The reaction O-[C2H6ClSi]* + Hf(NMe2)4 → O-Hf(NMe2)3* + [C2H6ClSi]NMe2 (Hf(NMe2)4 = tetrakis(dimethylamido)hafnium) at a full inhibitor layer of dichlorodimethylsilane (bound by SiMe2Cl2 + H* → SiC2H6Cl* + HCl; 2.8 per nm²) on amorphous SiO2 with 4.1 OH per nm² (1.45 nm² cell) was studied in ωB97M-V//r2SCAN+rVV10 (remark: not checked against measurements; an unconfirmed saddle; one patch of a glass that a learned potential made; the slab has a lower form), where its ΔETS (vs. separated reactants) equals 1.73 eV and its barrier height measured from the adsorbed state equals 2.49 eV.